Compound  Symmetry  Case  Method  Remark  Result  measured
Nb3LiO6  P63/mcm  -  r²SCAN  -  density 5.32 g/cm³; energy above competing phases 137 meV/atom; cohesive energy 6.37 eV/atom  -
W6GaSi  Pmma  (001) surface  r²SCAN  on (001), nearest to Ga and Si  barrier to splitting gaseous H2 in r2SCAN 0.34 eV; transition-state energy for splitting H2 in r2SCAN 0.34 eV  -
ordered GaSb0.2As0.8(120) surface  I-4  -  r2SCAN+rVV10  -  ionization energy 5.05 eV  -
Tc6CoIr3  P21/m  -  r²SCAN  -  largest atomic moment 1.47 μB; lead of parallel spins over the best other order -67 meV per magnetic atom  -
Na2ThOs4Si2P2  I4/mmm  -  r²SCAN  -  energy of formation -0.59 eV/atom  -
Mg9Te2Se5S2  Pmn21  -  r2SCAN+rVV10  -  energy of formation -1.38 eV/atom  -
high-temperature monoclinic BiPO4  -  -  r2SCAN+rVV10  -  density 6.34 g/cm³; energy above competing phases 10 meV/atom; cohesive energy 5.06 eV/atom  density 6.323 g/cm³
SnYF7  P21  -  r2SCAN+rVV10, averaged at 300 K  -  mean hole mass 11.02 mₑ  -
IrRhB2  Pmma  -  r²SCAN  -  energy of formation -0.34 eV/atom  -
TaBiCaSrO6(012) surface  P21  -  r²SCAN  -  surface energy 1.02 J/m2  -
BeSi5As2  P-4m2  -  r²SCAN  -  energy of formation -0.14 eV/atom  -
Fe2Mn2WTiSi2  I-42d  -  r²SCAN  -  volume 11.6 Å³/atom  -
Pb2Cs2O3  I213  -  r2SCAN+rVV10  -  energy of formation -1.43 eV/atom  -
TiSiS  I4/mmm  -  r²SCAN  -  energy of formation -0.97 eV/atom  -
ordered In0.5Ga1.5O3  Cm  -  r2SCAN+rVV10  -  energy of formation -1.99 eV/atom  -
BiB7O12  P1  -  r²SCAN  -  density 3.40 g/cm³; energy above competing phases 46 meV/atom; cohesive energy 6.37 eV/atom  -